Calculated properties

formula & case & theory & remark & enthalpy at 298 K relative to the separated reactants [kJ/mol] \\
\hline
an intermediate of the gas-phase reaction Al(CH3)3 + Si(OH)3(Si(OH)3) → Al(Si(OH)3)(CH3)2 + Si(OH)3(CH3) & singlet, whose only reacting bonds are the old Si-Si and the new Si-C; second reactant: a molecular model of an oxygen vacancy, which is an Si-Si bond; surface modeled: silica & PW6B95-D3(BJ)//ωB97X-D3(BJ) & not checked against measurements & -89.8 \\
pre-reaction complex of the gas-phase oxidative addition CoCl$_{2}$ + HCl → CoHCl$_{3}$ & quartet PES & ωB97M-V//ωB97X-D3(BJ) & not checked against measurements & -32.8 \\